Calculated properties

transition-state theory on RPBE//r2SCAN+rVV10 gives the reaction CH3* + H* → CH4(g) (recombinative desorption) at two bonded surface atoms (Ga-CH3 and N-H) on otherwise bare GaN(10-10) with its in-plane lattice constants changed by −1.5% (in-plane supercell area 1.28 nm²) (remark: r2SCAN+rVV10 missed its lab check on barriers) a log10 k (k in s⁻¹) at 700 °C of 1.5, a log10 k (k in s⁻¹) at 900 °C of 3.5 and a log10 k (k in s⁻¹) at 1100 °C of 4.9. transition-state theory on HSE06-D3(BJ)//r2SCAN+rVV10 gives the reaction SnH2* → SnH* + H* (decomposition of an adsorbed fragment; the group's H moves to a surface Ge atom that is two bonds from its site) bridging the two atoms of one dimer (Ge and Ge) on otherwise clean Ge(001)-2×1 (2.56 nm² cell) (remark: r2SCAN+rVV10 missed its lab check on barriers) a log10 k (k in s⁻¹) at 300 °C of 8.0, a log10 k (k in s⁻¹) at 400 °C of 8.7 and a log10 k (k in s⁻¹) at 500 °C of 9.1.